| Crystal | Symmetry | Case | Method | Remark | Top optical phonon [cm⁻¹] |
|---|---|---|---|---|---|
| LaCu2BiO2Se2 | P4mm | - | hybrid DFT (HSE06) | without LO-TO splitting | 442 |
| CrIn₂SbO₈ | Cmmm | - | hybrid DFT (HSE06) | without LO-TO splitting | 799 |
| Co₂Al₂Si | P-3m1 | - | DFT-PBEsol | without LO-TO splitting | 394 |
| TiCo₂In | Fm-3m | same cell size and shape as HfCo₂In | DFT (r2SCAN) | doubtful; without LO-TO splitting | 197 |